Calculated properties

LiNiNbO₄ (P4₃22) by HSE => theoretical min. direct gap 4.76 eV, mass density 4.80 g/cm³, formation energy with respect to competing phases 23 meV per atom
Ag₂CdSnSe₃S (P1) by HSE => theoretical min. direct gap 1.15 eV, bandgap calculated with spin–orbit coupling (SOC) 1.11 eV